r2SCAN run on low-density a-InGaZnO4 (ρ = 5.24 g/cm³), Ga atom (bonded to 4 O at 1.80 to 1.90 Å) (the higher in coupling of 2 such), pristine, quenched model 5 (remark: such values missed their lab check; a learned potential made the glass; the sign means little, as η is near 1) finished: ⁷¹Ga quadrupolar coupling constant C_Q = 12.1 MHz, η_Q = 0.92